Calculated properties

[r²SCAN] Al1 Cu1 Sn2 [#139]: crystallographic density Dx = 6.49 g/cm^3, energy relative to the most stable decomposition products = 210 meV atom⁻¹, energy of cohesion = 3.41 eV per atom, density of states at the Fermi level = 0.35 per eV per atom
[r²SCAN] O4 Ru1 Tl1 [#13]: crystallographic density Dx = 8.22 g/cm^3, energy relative to the most stable decomposition products = 31 meV atom⁻¹, energy of cohesion = 4.22 eV per atom
[r2SCAN+U] Cr1 In2 O3 [#12]: crystallographic density Dx = 4.67 g/cm^3, energy relative to the most stable decomposition products = 249 meV atom⁻¹
[r²SCAN] Al2 Co1 Ga1 [#62]: crystallographic density Dx = 5.38 g/cm^3, energy relative to the most stable decomposition products = 42 meV atom⁻¹, energy of cohesion = 3.97 eV per atom, density of states at the Fermi level = 0.25 per eV per atom
[r²SCAN] ordered In2.5Al0.5O2 [#164]: crystallographic density Dx = 6.70 g/cm^3, energy relative to the most stable decomposition products = 53 meV atom⁻¹, energy of cohesion = 4.24 eV per atom, density of states at the Fermi level = 0.15 per eV per atom
[r2SCAN+rVV10] xenon dibromide [#51]: crystallographic density Dx = 4.04 g/cm^3, energy of cohesion = 1.05 eV per atom
[r²SCAN] Al1 Dy2 Fr1 O5 [#167]: crystallographic density Dx = 7.92 g/cm^3, energy relative to the most stable decomposition products = 148 meV atom⁻¹
[r²SCAN] In3 Rh2 Zr3 [#189]: crystallographic density Dx = 8.54 g/cm^3, energy relative to the most stable decomposition products = -27 meV atom⁻¹, energy of cohesion = 5.09 eV per atom, density of states at the Fermi level = 0.37 per eV per atom
[r²SCAN] Cu4 Mg1 Y1 [#216]: crystallographic density Dx = 6.62 g/cm^3, energy relative to the most stable decomposition products = -33 meV atom⁻¹, energy of cohesion = 3.79 eV per atom, density of states at the Fermi level = 0.39 per eV per atom
[r²SCAN] ZrB8 [Cm]: crystallographic density Dx = 3.98 g/cm^3, energy relative to the most stable decomposition products = 111 meV atom⁻¹, energy of cohesion = 6.38 eV per atom
[r2SCAN+rVV10] Mn2Sc2Se5 [P2/c]: crystallographic density Dx = 5.00 g/cm^3, energy relative to the most stable decomposition products = 18 meV atom⁻¹, energy of cohesion = 4.70 eV per atom
[r²SCAN] Si2 W5 [#129]: crystallographic density Dx = 15.59 g/cm^3, energy relative to the most stable decomposition products = 4 meV atom⁻¹, energy of cohesion = 7.16 eV per atom, density of states at the Fermi level = 0.22 per eV per atom
[r2SCAN+rVV10] Br1 Cl3 Re1 [#61]: crystallographic density Dx = 4.84 g/cm^3, energy relative to the most stable decomposition products = 13 meV atom⁻¹
[LDA] Cu3 Ni3 Pd1 Pt1 [#99]: crystallographic density Dx = 12.01 g/cm^3, energy relative to the most stable decomposition products = 35 meV atom⁻¹, density of states at the Fermi level = 1.18 per eV per atom
[r2SCAN+U] Ba1 Ni2 O6 Si1 [#8]: crystallographic density Dx = 4.98 g/cm^3, energy relative to the most stable decomposition products = 75 meV atom⁻¹
[r²SCAN] ilmenite-type magnesium metagermanate: crystallographic density Dx = 4.96 g/cm^3, energy relative to the most stable decomposition products = 9 meV atom⁻¹, energy of cohesion = 5.16 eV per atom [observed: density = 4.97 g/cm³ (ilmenite)]
[r²SCAN] Fe1 Mn1 Si5 [#63]: crystallographic density Dx = 4.56 g/cm^3, energy relative to the most stable decomposition products = 66 meV atom⁻¹, energy of cohesion = 4.62 eV per atom, density of states at the Fermi level = 0.27 per eV per atom
[r2SCAN+rVV10] Al1 As2 Cu3 [#38]: crystallographic density Dx = 6.19 g/cm^3, energy relative to the most stable decomposition products = 36 meV atom⁻¹, energy of cohesion = 3.88 eV per atom, density of states at the Fermi level = 0.23 per eV per atom
[r²SCAN] SrZrO3 [R-3]: crystallographic density Dx = 5.03 g/cm^3, energy relative to the most stable decomposition products = 69 meV atom⁻¹, energy of cohesion = 6.72 eV per atom [observed: SrZrO3 (Pnma): density = 5.48 g/cm³]
[r2SCAN+U] cobalt trifluoride [#140]: crystallographic density Dx = 3.49 g/cm^3, energy relative to the most stable decomposition products = 18 meV atom⁻¹ [observed: CoF3 (R-3c): density = 3.89 g/cm³ (293 K)]
[r2SCAN+U] Ca1 Ni1 O4 Sc1 [#14]: crystallographic density Dx = 4.53 g/cm^3, energy relative to the most stable decomposition products = 44 meV atom⁻¹
[r2SCAN+U] samarium cuprate [#64]: crystallographic density Dx = 7.71 g/cm^3, energy relative to the most stable decomposition products = -11 meV atom⁻¹
[r²SCAN] Mo1 N5 Ta2 [#5]: crystallographic density Dx = 8.97 g/cm^3, energy relative to the most stable decomposition products = 108 meV atom⁻¹, energy of cohesion = 6.59 eV per atom
[r²SCAN] Ca1 Sn4 [#166]: crystallographic density Dx = 5.25 g/cm^3, energy of cohesion = 3.28 eV per atom, density of states at the Fermi level = 0.115 per eV per atom
[r²SCAN] O6 Sc1 Si2 [#140]: crystallographic density Dx = 3.55 g/cm^3, energy relative to the most stable decomposition products = 331 meV atom⁻¹, energy of cohesion = 6.16 eV per atom
[r²SCAN] Al3C2N [R-3m]: crystallographic density Dx = 3.14 g/cm^3, energy relative to the most stable decomposition products = 353 meV atom⁻¹, energy of cohesion = 5.45 eV per atom, density of states at the Fermi level = 0.16 per eV per atom
[r²SCAN] Al4 Fe15 Ge4 O32 [#146]: crystallographic density Dx = 5.08 g/cm^3, energy relative to the most stable decomposition products = 54 meV atom⁻¹, energy of cohesion = 5.36 eV per atom
[r²SCAN] O6 Re2 Ru1 [#60]: crystallographic density Dx = 10.17 g/cm^3, energy relative to the most stable decomposition products = 83 meV atom⁻¹, energy of cohesion = 5.76 eV per atom, density of states at the Fermi level = 0.34 per eV per atom
[r²SCAN] Ag1 Ga3 Y4 [#44]: crystallographic density Dx = 5.78 g/cm^3, energy relative to the most stable decomposition products = 27 meV atom⁻¹, energy of cohesion = 4.11 eV per atom, density of states at the Fermi level = 0.53 per eV per atom
[r2SCAN+U] Cr2 O9 S2 [#15]: crystallographic density Dx = 3.44 g/cm^3, energy relative to the most stable decomposition products = 171 meV atom⁻¹
[r2SCAN+rVV10] platinum carbide [#149]: crystallographic density Dx = 13.93 g/cm^3, energy relative to the most stable decomposition products = 100 meV atom⁻¹, energy of cohesion = 6.82 eV per atom, density of states at the Fermi level = 0.78 per eV per atom
[r²SCAN] Tc1 W4 [#131]: crystallographic density Dx = 17.58 g/cm^3, energy relative to the most stable decomposition products = 72 meV atom⁻¹, energy of cohesion = 7.55 eV per atom, density of states at the Fermi level = 0.77 per eV per atom